Computed values

According to RPBE on rescaled r²SCAN geometries, the bound P–vacancy pair, with the vacancy on the Zr site, in zirconium nitride ZrN [Fm-3m, No. 225] (P coordinated by 1 N) (remark: not checked against measurements) has an interstitial P–vacancy binding energy without zero-point correction (positive = attractive) of 2.41 eV and a vacancy trap binding energy for the phosphorus interstitial (attraction positive, r2SCAN ZPVE included) of 2.44 eV. At the PBEsol on rescaled r²SCAN geometries level, P trapped at a vacancy of Nb in NbSi2 [P6222] (P next to 4 Nb and 9 Si, host Si displaced off the lattice sites) (remark: not checked against measurements) shows an interstitial P–vacancy binding energy without zero-point correction (positive = attractive) of 2.69 eV and a vacancy trap binding energy for the phosphorus interstitial (attraction positive, r2SCAN ZPVE included) of 2.71 eV. At the PBEsol on rescaled RPBE geometries level, P trapped at a vacancy in Co [Fm-3m] (ferromagnetic, P next to 12 Co) (remark: not checked against measurements) shows an interstitial P–vacancy binding energy without zero-point correction (positive = attractive) of 4.47 eV and an energy released on trapping interstitial phosphorus at the vacancy (positive if exothermic, with RPBE zero-point correction) of 4.51 eV.